Computed values

1. CdZnO$_{2}$ [P3m1], under biaxial strain of -0.5% in the (0001) plane: DFT (LDA) mean atomic volume 13.4 Å3/atom
2. HfSSe [P3m1], uniaxial ε_[0001] = -4.5%, ε$_{⊥}$ = 0: HSE06@PBE calculated band gap E$_{g}$ 1.14 eV
3. WVS₂Se₂ [P6̄m2, #187]: PBE+D3(BJ) mean atomic volume 18.3 Å3/atom
4. Bi$_{2}$TeSe [P3m1], under biaxial strain of +1.5% in the (0001) plane: PBE+D3(BJ) mean atomic volume 31.5 Å3/atom